Calculated properties

| Formula | Symmetry | Method | Formation energy per atom [eV atom⁻¹] |
|---|---|---|---|
| Ca5Cu4 | P21/c | r2SCAN meta-GGA | -0.06 |
| orthorhombic Ta3W | Immm, #71 | r2SCAN meta-GGA | -0.06 |
| tetragonal Hf4NiCu | P4/mmm, #123 | r2SCAN meta-GGA | -0.22 |
| monoclinic Li5CmO5 | C2/m, #12 | r2SCAN meta-GGA | -2.17 |
| cubic La4GaSe3 | Pm-3m, #221 | r²SCAN+rVV10 | -1.91 |
| monoclinic SrAg3In6 | P21/m, #11 | r2SCAN meta-GGA | -0.20 |
| ZrRhIn5 | P4/mmm | r2SCAN meta-GGA | -0.39 |
| monoclinic Ba2RhIn2 | C2/m, #12 | r2SCAN meta-GGA | -0.51 |
| orthorhombic Au6In5 | Cmmm, #65 | r2SCAN meta-GGA | -0.21 |
| tetragonal LaMn2GeP | I4mm, #107 | r2SCAN meta-GGA | -0.82 |
| orthorhombic CsLaMgTe3 | Cmcm, #63 | r²SCAN+rVV10 | -1.52 |
| Bi3Te2S | P-3m1 | r²SCAN+rVV10 | -0.28 |